Formula, Symmetry, System, Theory, Remark, Result
β-gallia, No. 12, "Hg substituting for Ga (Hg(Ga)), charge 0, spin 1/2, on the Ga site with 6 O at a mean 2.00 Å, about C1 symmetry, nucleus: O with 3 Ga at 1.88 to 2.13 Å and 1 Hg at 2.15 Å, 2.15 Å from the atom with the most spin", DD-PBE0 on HSE06 geometries, -, isotropic part of the ¹⁷O hyperfine tensor -47.9 MHz; anisotropic ¹⁷O hyperfine coupling constant b (A∥ = a + 2b) -35.6 MHz; nuclear quadrupole coupling constant of ¹⁷O 3.23 MHz; local spin population from Voronoi analysis 0.208 electrons
atomic I adsorbed on Ir(111) precovered with 1.9 (EtCp) per nm², -, 1.61 nm² cell, rev-vdW-DF2, this method missed its lab check on clean surfaces; the clean surface's cell may differ in width, change in adsorption energy relative to the clean surface (positive = weaker binding) 0.24 eV